1. hafnium diselenide, nanosheet: PBEsol conduction band minimum below the vacuum level 5.05 eV
2. GaInSe2, nanosheet: PBEsol (remark: doubtful) conduction band minimum below the vacuum level 4.44 eV
3. GaInSSe, nanosheet: LDA conduction band minimum below the vacuum level 4.65 eV
4. S3SeW2, nanosheet, +2% equibiaxial in-plane strain: PBE (remark: doubtful) conduction band minimum below the vacuum level 4.34 eV
5. BiS3Sb, nanosheet: PBEsol (remark: doubtful) conduction band minimum below the vacuum level 5.32 eV
6. MoO6W, nanosheet: PBEsol (remark: doubtful) conduction band minimum below the vacuum level 7.09 eV
7. ClINi, nanosheet, +1.2% equibiaxial in-plane strain: LDA+U (remark: doubtful) conduction band minimum below the vacuum level 4.49 eV
8. GeSSeSn, nanosheet: PW91 (remark: doubtful) conduction band minimum below the vacuum level 3.90 eV